Computed values

We ran DFT (r2SCAN) on the complex formed by a F-for-O substitution and an interstitial H atom in low quartz (silica) (charge 0, C1 symmetry, local vibrational mode: the 4th highest of 4, a bend or wag of H across its bond to Si, in a phonon gap) and found that its share of the mode's kinetic energy (on the defect's H) is 0.82, its share of the mode's kinetic energy (on a Si 1.44 Å from the defect's H) is 0.09 and its angle of the motion from the c axis (for the defect's H) is 69 degrees. We ran DFT (r2SCAN) on the complex formed by B on a lattice site and N on a lattice site in diamond cubic silicon (charge -1, C3v symmetry, local vibrational mode: the 2nd highest of 2, 2-fold degenerate) and found that its share of the mode's kinetic energy (on the defect's N) is 0.79, its share of the mode's kinetic energy (on a Si 1.84 Å from the defect's N, the highest in share of 3 such) is 0.07, its share of the mode's kinetic energy (on a Si 1.84 Å from the defect's N, the 2nd highest in share of 3 such) is 0.07 and its share of the mode's kinetic energy (on a Si 1.84 Å from the defect's N, the 3rd highest in share of 3 such) is 0.07. We ran DFT (r2SCAN) on the complex formed by a C self-interstitial and an interstitial N atom in 4H-silicon carbide (4H polytype, charge -1, C1 symmetry, local vibrational mode: the 4th highest of 7) (remark: may lie within the host's longitudinal optical band) and found that its share of the mode's kinetic energy (on a nearby C) is 0.40, its share of the mode's kinetic energy (on the defect's C) is 0.16, its share of the mode's kinetic energy (on a C 1.51 Å from the defect's C) is 0.09, its share of the mode's kinetic energy (on a Si 1.71 Å from the defect's N) is 0.08 and its share of the mode's kinetic energy (on a C 1.45 Å from the defect's N) is 0.02. When an interstitial F atom in IGZO (InGaZnO4) (space group No. 10) (Ga and Zn ordered in rows, charge -1, Cs symmetry, local vibrational mode: the 2nd highest of 3, mostly of atoms other than the defect's F) is calculated with DFT (r2SCAN), the share of the mode's kinetic energy (on an O 2.36 Å from the defect's F) is 0.42, the share of the mode's kinetic energy (on an O 2.35 Å from the defect's F) is 0.36 and the share of the mode's kinetic energy (on the defect's F) is 0.07. When the complex formed by a F-for-O substitution and an interstitial H atom in alpha-alumina (space group No. 167) (charge 0, C1 symmetry, local vibrational mode: the 3rd highest of 3) is calculated with DFT (r2SCAN), the share of the mode's kinetic energy (on the defect's H) is 0.83, the share of the mode's kinetic energy (on a nearby O) is 0.07 and the angle of the motion from the c axis (for the defect's H) is 53 degrees. We ran DFT (r2SCAN) on N on Si's site in beta-Si3N4 (space group P63/m) (charge +2, Cs symmetry, local vibrational mode: the 3rd highest of 4, mostly of atoms other than the defect's N, in a phonon gap) and found that its share of the mode's kinetic energy (on an N 1.35 Å from the defect's N) is 0.21, its share of the mode's kinetic energy (on an N 1.37 Å from the defect's N) is 0.14, its share of the mode's kinetic energy (on an N 1.36 Å from the defect's N) is 0.14, its share of the mode's kinetic energy (on a nearby N, the higher in share of 2 such) is 0.07, its share of the mode's kinetic energy (on a nearby N, the lower in share of 2 such) is 0.06 and its share of the mode's kinetic energy (on the defect's N) is 0.03. When a N self-interstitial in wurtzite gallium nitride (charge +2, C1 but nearly Cs symmetry, local vibrational mode: the 3rd highest of 3, an asymmetric Ga-N-Ga stretch, in a phonon gap) is calculated with DFT (r2SCAN), the share of the mode's kinetic energy (on the defect's N) is 0.71, the share of the mode's kinetic energy (on a Ga 2.07 Å from the defect's N) is 0.05, the share of the mode's kinetic energy (on a Ga 2.10 Å from the defect's N) is 0.04 and the angle of the motion from the c axis (for the defect's N) is 37 degrees. When the complex formed by a Si-on-Hf antisite and an interstitial H atom in hafnium silicate (HfSiO4) (space group No. 141) (charge +1, C1 symmetry, local vibrational mode: the highest of 3, mainly a stretch of O-H) is calculated with DFT (r2SCAN), the share of the mode's kinetic energy (on the defect's H) is 0.94, the share of the mode's kinetic energy (on an O 1.00 Å from the defect's H) is 0.06 and the angle of the motion from the c axis (for the defect's H) is 72 degrees. When Si on Hf's site next to interstitial H in monoclinic HfO2 (space group P21/c) (charge +1, C1 symmetry, local vibrational mode: the highest of 6, mainly a stretch of O-H) is calculated with DFT (r2SCAN), the share of the mode's kinetic energy (on the defect's H) is 0.94 and the share of the mode's kinetic energy (on an O 0.99 Å from the defect's H) is 0.06.